Simulation summary

pristine Ru(0001), surface Ru atom (bonded to H and 9 Ru, and to C of the adsorbate; 0.1 Å above the adsorbate-free surface's top heavy atom; one of 3 alike) beside reacted Mo(C6H6)2 (split into C12H10Mo (on Ru) and 2 × H (on Ru)), coverage 0.99 per nm²
functional: RPBE ΔSCF on r²SCAN+rVV10 geometries
remark: its lab check passed, but had no case like this; other products may be lower
core-level Ru 3d5/2 binding energy (from the Fermi level, calibrated to one measured line): 279.83 eV
core-level Ru 3d5/2 binding-energy shift (relative to the substrate's own line): -0.16 eV